Relaxed structures from a DFT study of these cases:
- the reaction Si(SCH3)2* + CH3SH(g) → Si(SCH3)3* + H* (on O) at a top Si atom (originally bonded to 4 O) on amorphous SiO2 with 1.4 free OH per nm²
- a top Si atom (originally bonded to 4 O) carrying 2 SCH3 (the surface has 2 H on its O atoms) on amorphous SiO2 with 1.4 free OH per nm²
- a top Si atom (originally bonded to 4 O) carrying 3 SCH3 (the surface has 3 H on its O atoms) on amorphous SiO2 with 1.4 free OH per nm²

They can include metastable forms and reference structures, such as a clean host or a free molecule. Learned potentials proposed many of the starting structures, and made any amorphous part.

A slab (C3H20O58S3Si29), relaxed in r2SCAN+rVV10 with the first 34 atoms held:
113
Lattice="12.0481 0 0 -0.1842 12.0409 0 0 0 30" pbc="T T F"
H 6.495 8.504 6
H 1.397 2.37 6.221
H 5.891 4.253 6.189
H 11.44 11.547 6.235
O 0.269 11.591 6.618
O 0.771 2.226 6.933
O 8.161 3.645 7.092
H 10.633 4.226 7.212
Si 6.606 3.958 7.436
Si 6.571 8.685 7.449
Si 0.771 0.764 7.654
O 7.192 10.182 7.744
H 2.94 4.14 7.884
Si 9.444 3.98 8.027
O 5.941 2.668 8.148
O 7.549 7.546 8.092
O 5.076 8.57 8.086
O 2.237 0.405 8.21
O 6.488 5.182 8.481
O 9.145 0.083 8.704
O 11.695 0.874 8.784
O 9.067 5.368 8.81
O 3.884 10.753 8.875
O 9.703 2.679 8.951
Si 7.654 6.183 8.968
Si 7.948 10.878 9.001
Si 3.326 0.06 9.346
Si 10.2 1.178 9.301
Si 4.285 9.267 9.312
O 8.806 9.659 9.647
O 2.968 8.441 9.835
O 6.863 11.426 10.101
O 5.329 9.28 10.562
O 2.308 11.819 10.685
Si 3.046 4.291 9.374
O 4.469 1.137 9.631
Si 5.364 2.456 9.623
O 3.126 5.884 9.55
O 4.416 3.69 10.028
O 1.816 3.671 10.238
O 6.689 2.336 10.535
O 7.334 6.431 10.533
Si 2.881 7.043 10.619
O 10.352 1.054 10.883
O 1.442 6.876 11.301
Si 9.118 9.45 11.263
O 9.071 3.194 11.599
O 11.729 3.186 11.663
O 4.126 7.1 11.684
O 10.562 10.019 11.677
Si 7.048 11.527 11.704
Si 7.665 2.446 11.785
Si 1.283 3.358 11.752
O 8.994 7.907 11.802
Si 10.425 2.305 11.927
Si 5.021 8.453 11.946
Si 7.646 6.99 12.018
O 7.971 10.27 12.071
Si 1.971 0.297 12.15
O 8.119 0.85 12.181
O 1.948 1.94 12.229
H 10.818 6.815 12.462
O 6.43 7.947 12.527
O 0.294 11.789 12.472
O 5.73 11.769 12.596
O 1.539 4.674 12.71
O 11.364 6.067 12.736
Si 0.934 6.214 12.702
O 4.179 9.394 12.911
O 6.833 2.995 13.011
Si 11.233 10.721 13.005
O 7.748 5.821 13.134
H 4.856 5.896 13.172
O 2.82 11.718 13.235
O 10.304 1.659 13.368
O 1.427 7.261 13.842
O -0.04 9.533 13.792
Si 9.097 0.6 13.939
O 5.193 5.434 13.946
O 10.006 11.365 13.883
Si 3.533 10.448 13.955
Si 5.968 11.971 14.258
Si 6.734 5.503 14.421
O 7.564 11.64 14.39
Si 7.058 2.61 14.591
Si 1.085 8.676 14.624
O 5.918 1.451 14.822
O 8.48 1.884 14.844
O 2.421 9.608 14.768
H 10.762 5.94 14.889
O 4.784 11.022 14.851
H 8.649 9.098 15.031
O 7.003 4.092 15.231
O 7.044 6.691 15.461
O 11.002 6.162 15.797
H 4.079 7.353 15.824
H -0.02 7.544 16.127
O 0.569 8.33 16.1
C 8.963 9.189 16.069
H 9.441 10.155 16.208
H 9.667 8.402 16.33
H 10.224 5.975 16.352
C 4.104 7.799 16.818
H 4.476 8.821 16.771
Si 7.022 7.11 17.041
H 3.1 7.798 17.236
S 7.507 9.16 17.172
S 5.143 6.779 17.93
S 8.469 5.828 17.952
H 9.372 7.752 19.131
C 8.952 6.794 19.424
H 9.698 6.2 19.946
H 8.091 6.947 20.07

A slab (C3H20O58S3Si29), relaxed in r2SCAN+rVV10 with the first 34 atoms held:
113
Lattice="12.0481 0 0 -0.1842 12.0409 0 0 0 30" pbc="T T F"
H 6.495 8.504 6
H 1.397 2.37 6.221
H 5.891 4.253 6.189
H 11.44 11.547 6.235
O 0.269 11.591 6.618
O 0.771 2.226 6.933
O 8.161 3.645 7.092
H 10.633 4.226 7.212
Si 6.606 3.958 7.436
Si 6.571 8.685 7.449
Si 0.771 0.764 7.654
O 7.192 10.182 7.744
H 2.94 4.14 7.884
Si 9.444 3.98 8.027
O 5.941 2.668 8.148
O 7.549 7.546 8.092
O 5.076 8.57 8.086
O 2.237 0.405 8.21
O 6.488 5.182 8.481
O 9.145 0.083 8.704
O 11.695 0.874 8.784
O 9.067 5.368 8.81
O 3.884 10.753 8.875
O 9.703 2.679 8.951
Si 7.654 6.183 8.968
Si 7.948 10.878 9.001
Si 3.326 0.06 9.346
Si 10.2 1.178 9.301
Si 4.285 9.267 9.312
O 8.806 9.659 9.647
O 2.968 8.441 9.835
O 6.863 11.426 10.101
O 5.329 9.28 10.562
O 2.308 11.819 10.685
Si 3.046 4.292 9.371
O 3.118 5.885 9.53
O 4.468 1.138 9.633
Si 5.362 2.459 9.623
O 4.415 3.691 10.026
O 1.818 3.67 10.242
O 6.683 2.341 10.545
O 7.356 6.405 10.547
Si 2.901 7.04 10.611
O 10.348 1.048 10.882
O 1.458 6.873 11.295
Si 9.123 9.45 11.26
O 9.076 3.193 11.603
O 11.732 3.177 11.662
O 4.141 7.094 11.656
O 10.569 10.023 11.663
Si 7.048 11.525 11.703
Si 7.665 2.45 11.789
Si 1.287 3.352 11.752
O 9.009 7.905 11.795
Si 10.428 2.298 11.926
Si 5.03 8.428 11.945
Si 7.655 6.992 12.025
O 7.985 10.279 12.071
Si 1.975 0.293 12.15
O 8.115 0.853 12.187
O 1.954 1.937 12.235
H 10.839 6.804 12.327
O 6.462 7.972 12.511
O 0.296 11.792 12.473
O 5.732 11.768 12.598
O 1.535 4.666 12.718
O 11.368 6.079 12.685
Si 0.944 6.211 12.684
O 4.199 9.378 12.919
O 6.851 3.015 13.023
Si 11.237 10.716 12.993
O 7.792 5.859 13.185
O 2.821 11.705 13.231
O 10.311 1.646 13.364
O -0.036 9.522 13.77
Si 9.104 0.585 13.933
O 1.413 7.24 13.851
Si 3.541 10.435 13.947
O 10.011 11.35 13.882
O 5.409 5.88 14.266
Si 5.971 11.966 14.259
O 7.567 11.633 14.391
Si 7.089 2.604 14.591
Si 6.967 5.579 14.592
H 10.724 6.208 14.563
Si 1.081 8.671 14.613
O 5.937 1.455 14.823
O 2.422 9.593 14.759
O 8.502 1.867 14.852
O 4.779 11.029 14.851
H 4.787 5.619 14.953
O 7.066 4.073 15.264
H 9.083 9.229 15.394
O 10.635 6.483 15.487
H 9.687 6.606 15.629
H 4.479 7.841 15.603
O 7.642 6.584 15.673
H 11.887 7.681 16.096
O 0.559 8.344 16.094
C 9.043 9.485 16.451
H 9.31 10.532 16.568
C 4.224 7.886 16.66
H 3.179 7.611 16.799
H 4.38 8.893 17.037
H 9.732 8.873 17.031
H 9.301 4.676 17.098
Si 7.197 7.218 17.144
S 7.338 9.32 17.086
S 5.202 6.68 17.633
H 7.813 4.223 17.979
C 8.772 4.731 18.046
S 8.559 6.47 18.572
H 9.373 4.263 18.822

A slab (C3H20O58S3Si29), relaxed in r2SCAN+rVV10 with the first 34 atoms held:
113
Lattice="12.0481 0 0 -0.1842 12.0409 0 0 0 30" pbc="T T F"
H 6.495 8.504 6
H 1.397 2.37 6.221
H 5.891 4.253 6.189
H 11.44 11.547 6.235
O 0.269 11.591 6.618
O 0.771 2.226 6.933
O 8.161 3.645 7.092
H 10.633 4.226 7.212
Si 6.606 3.958 7.436
Si 6.571 8.685 7.449
Si 0.771 0.764 7.654
O 7.192 10.182 7.744
H 2.94 4.14 7.884
Si 9.444 3.98 8.027
O 5.941 2.668 8.148
O 7.549 7.546 8.092
O 5.076 8.57 8.086
O 2.237 0.405 8.21
O 6.488 5.182 8.481
O 9.145 0.083 8.704
O 11.695 0.874 8.784
O 9.067 5.368 8.81
O 3.884 10.753 8.875
O 9.703 2.679 8.951
Si 7.654 6.183 8.968
Si 7.948 10.878 9.001
Si 3.326 0.06 9.346
Si 10.2 1.178 9.301
Si 4.285 9.267 9.312
O 8.806 9.659 9.647
O 2.968 8.441 9.835
O 6.863 11.426 10.101
O 5.329 9.28 10.562
O 2.308 11.819 10.685
Si 3.045 4.287 9.373
O 4.469 1.138 9.634
Si 5.365 2.458 9.623
O 3.105 5.879 9.562
O 4.421 3.695 10.028
O 1.82 3.637 10.221
O 6.696 2.337 10.532
O 7.33 6.417 10.536
Si 2.863 7.045 10.627
O 10.358 1.065 10.884
O 1.429 6.879 11.318
Si 9.119 9.457 11.264
O 9.087 3.204 11.6
O 11.757 3.186 11.691
O 4.113 7.102 11.689
O 10.558 10.044 11.672
Si 7.049 11.536 11.701
Si 7.678 2.459 11.776
Si 1.317 3.354 11.751
O 8.968 7.932 11.8
Si 10.443 2.314 11.929
Si 5.018 8.449 11.943
Si 7.653 6.998 12.01
O 7.975 10.289 12.076
Si 1.975 0.295 12.15
O 8.121 0.862 12.187
O 1.975 1.935 12.235
O 6.421 7.935 12.529
O 0.292 11.805 12.475
O 5.728 11.784 12.59
O 1.631 4.671 12.683
Si 0.952 6.196 12.722
O 11.4 6.05 12.76
O 4.19 9.396 12.916
O 6.843 3.021 12.998
Si 11.234 10.728 12.998
O 7.766 5.844 13.148
H 4.886 5.937 13.233
O 2.812 11.704 13.24
O 10.308 1.664 13.369
H 10.969 6.101 13.63
O -0.024 9.544 13.781
Si 9.097 0.606 13.926
O 1.451 7.248 13.87
O 10.006 11.367 13.891
O 5.225 5.53 14.038
Si 3.539 10.444 13.959
Si 5.963 11.985 14.249
Si 6.785 5.537 14.45
O 7.558 11.655 14.393
Si 7.061 2.623 14.572
Si 1.095 8.679 14.607
O 5.916 1.471 14.807
O 8.48 1.894 14.84
O 2.439 9.592 14.783
O 4.786 11.034 14.85
H 9.601 7.163 15.038
O 7.019 4.1 15.23
O 10.357 6.638 15.329
H 8.622 9.257 15.254
O 7.185 6.688 15.516
H 4.069 6.85 15.801
H 10.014 6.206 16.133
H 11.838 7.763 16.087
O 0.55 8.366 16.092
C 8.827 9.452 16.306
H 9.052 10.51 16.409
H 4.417 8.416 16.601
C 4.097 7.386 16.747
H 9.677 8.879 16.669
Si 7.074 7.069 17.114
H 8.646 3.894 17.214
H 3.109 7.385 17.202
S 7.346 9.152 17.329
S 5.21 6.536 17.932
C 8.266 4.336 18.13
H 7.193 4.175 18.205
S 8.649 6.126 18.202
H 8.76 3.894 18.992

A slab (C3H20O58S3Si29), relaxed in r2SCAN+rVV10 with the first 34 atoms held:
113
Lattice="12.0481 0 0 -0.1842 12.0409 0 0 0 30" pbc="T T F"
H 6.495 8.504 6
H 1.397 2.37 6.221
H 5.891 4.253 6.189
H 11.44 11.547 6.235
O 0.269 11.591 6.618
O 0.771 2.226 6.933
O 8.161 3.645 7.092
H 10.633 4.226 7.212
Si 6.606 3.958 7.436
Si 6.571 8.685 7.449
Si 0.771 0.764 7.654
O 7.192 10.182 7.744
H 2.94 4.14 7.884
Si 9.444 3.98 8.027
O 5.941 2.668 8.148
O 7.549 7.546 8.092
O 5.076 8.57 8.086
O 2.237 0.405 8.21
O 6.488 5.182 8.481
O 9.145 0.083 8.704
O 11.695 0.874 8.784
O 9.067 5.368 8.81
O 3.884 10.753 8.875
O 9.703 2.679 8.951
Si 7.654 6.183 8.968
Si 7.948 10.878 9.001
Si 3.326 0.06 9.346
Si 10.2 1.178 9.301
Si 4.285 9.267 9.312
O 8.806 9.659 9.647
O 2.968 8.441 9.835
O 6.863 11.426 10.101
O 5.329 9.28 10.562
O 2.308 11.819 10.685
Si 2.981 4.282 9.381
Si 5.351 2.49 9.624
O 3.03 5.874 9.572
O 4.479 1.139 9.652
O 4.353 3.689 10.016
O 1.753 3.644 10.257
O 6.687 2.548 10.519
O 7.371 6.43 10.542
Si 2.893 7.053 10.638
O 10.38 1.039 10.887
Si 9.157 9.479 11.244
O 1.476 6.924 11.39
O 10.639 10.021 11.576
O 4.158 7.099 11.659
Si 7.101 11.569 11.693
Si 7.662 2.482 11.782
O 11.749 3.084 11.848
O 9.13 3.168 11.75
Si 1.292 3.319 11.794
O 9.044 7.943 11.793
Si 5.068 8.425 11.942
O 8.059 0.916 12.006
Si 10.425 2.189 12.035
Si 7.707 7.005 12.014
O 8.055 10.329 12.075
Si 2.032 0.29 12.163
O 2.029 1.931 12.264
H 10.9 6.804 12.424
O 6.485 7.942 12.523
O 0.347 11.799 12.494
O 1.577 4.65 12.736
O 5.82 11.728 12.67
O 11.422 6.085 12.803
Si 1.003 6.195 12.76
O 4.268 9.374 12.945
Si 11.325 10.656 12.913
O 6.828 3.034 13.018
O 7.942 5.868 13.124
O 2.873 11.687 13.242
O 10.392 1.439 13.453
O 0.11 9.435 13.602
O 10.112 11.128 13.915
O 1.52 7.179 13.958
Si 3.631 10.441 13.966
H 10.283 5.245 14.135
Si 6.067 11.992 14.3
Si 9.322 0.512 14.368
O 7.677 11.647 14.489
Si 7.145 2.668 14.574
Si 1.177 8.666 14.569
Si 8.131 5.412 14.702
O 8.552 1.951 14.849
O 9.68 4.969 14.842
O 2.513 9.579 14.783
O 6.027 1.48 14.862
H 9.697 9.778 14.933
O 4.849 11.058 14.885
O 7.18 4.166 15.217
H 8.204 7.478 15.536
H 0.192 0.751 15.698
O 7.724 6.652 15.677
O 9.64 9.253 15.774
O 0.477 8.51 16.023
H 11.559 8.567 15.996
H -0.147 11.028 15.96
C 11.699 12.013 16.37
S 10.091 0.248 16.572
Si 9.209 10.227 17.025
H 0.295 0.07 17.349
S 7.139 10.446 17.339
H 6.86 8.078 17.827
H 9.555 7.426 17.879
H 11.332 7.581 17.955
C 6.8 8.999 18.403
C 10.395 7.807 18.456
S 10.267 9.617 18.746
H 5.781 9.136 18.758
H 7.484 8.982 19.25
H 10.381 7.35 19.443

A slab (C3H20O58S3Si29), relaxed in r2SCAN+rVV10 with the first 34 atoms held:
113
Lattice="12.0481 0 0 -0.1842 12.0409 0 0 0 30" pbc="T T F"
H 6.495 8.504 6
H 1.397 2.37 6.221
H 5.891 4.253 6.189
H 11.44 11.547 6.235
O 0.269 11.591 6.618
O 0.771 2.226 6.933
O 8.161 3.645 7.092
H 10.633 4.226 7.212
Si 6.606 3.958 7.436
Si 6.571 8.685 7.449
Si 0.771 0.764 7.654
O 7.192 10.182 7.744
H 2.94 4.14 7.884
Si 9.444 3.98 8.027
O 5.941 2.668 8.148
O 7.549 7.546 8.092
O 5.076 8.57 8.086
O 2.237 0.405 8.21
O 6.488 5.182 8.481
O 9.145 0.083 8.704
O 11.695 0.874 8.784
O 9.067 5.368 8.81
O 3.884 10.753 8.875
O 9.703 2.679 8.951
Si 7.654 6.183 8.968
Si 7.948 10.878 9.001
Si 3.326 0.06 9.346
Si 10.2 1.178 9.301
Si 4.285 9.267 9.312
O 8.806 9.659 9.647
O 2.968 8.441 9.835
O 6.863 11.426 10.101
O 5.329 9.28 10.562
O 2.308 11.819 10.685
Si 2.979 4.283 9.38
Si 5.346 2.49 9.621
O 3.042 5.875 9.571
O 4.481 1.137 9.65
O 4.348 3.685 10.017
O 1.747 3.647 10.251
O 6.682 2.549 10.514
O 7.367 6.429 10.541
Si 2.889 7.053 10.637
O 10.376 1.034 10.885
Si 9.159 9.484 11.252
O 1.465 6.914 11.371
O 10.64 10.002 11.633
O 9.128 3.176 11.726
O 4.145 7.109 11.669
Si 7.099 11.579 11.689
Si 7.661 2.494 11.77
O 11.74 3.086 11.841
Si 1.284 3.318 11.788
O 9.037 7.946 11.789
Si 5.067 8.427 11.943
O 8.051 0.928 12.009
Si 10.416 2.193 12.025
Si 7.706 7.004 12.012
O 8.055 10.341 12.079
Si 2.023 0.287 12.163
O 2.014 1.927 12.254
H 10.897 6.81 12.455
O 6.482 7.937 12.525
O 0.352 11.771 12.516
O 1.575 4.647 12.728
O 5.808 11.749 12.653
O 11.423 6.08 12.808
Si 1.002 6.192 12.75
O 6.836 3.062 13.006
O 4.29 9.388 12.954
Si 11.326 10.643 12.973
O 7.951 5.868 13.119
O 2.889 11.705 13.231
O 10.359 1.445 13.44
O 0.092 9.442 13.719
O 1.54 7.181 13.93
Si 3.633 10.458 13.958
O 10.102 11.139 13.956
H 10.3 5.223 14.149
Si 6.049 12.031 14.277
Si 9.304 0.531 14.376
O 7.646 11.67 14.497
Si 7.134 2.697 14.561
Si 1.205 8.636 14.606
Si 8.144 5.419 14.697
O 6.006 1.517 14.843
O 9.679 4.923 14.831
O 2.522 9.598 14.775
O 8.534 1.971 14.862
H 9.532 9.817 14.889
O 4.849 11.088 14.883
O 7.171 4.187 15.217
H 8.299 7.463 15.59
O 7.766 6.661 15.67
O 9.294 9.307 15.706
H 6.739 9.502 15.974
O 0.632 8.268 16.067
S 10.2 0.245 16.47
H 0.307 8.976 16.642
C 6.431 9.334 17.001
Si 9.389 10.213 17.047
H 6.391 8.267 17.202
H 5.467 9.803 17.173
H 9.452 2.313 17.32
H 8.18 1.069 17.503
C 9.24 1.286 17.604
H 10.749 7.435 17.874
S 7.618 10.109 18.164
S 11.018 9.801 18.338
H 9.583 1.083 18.616
C 10.634 8.061 18.756
H 9.626 7.989 19.159
H 11.358 7.763 19.511
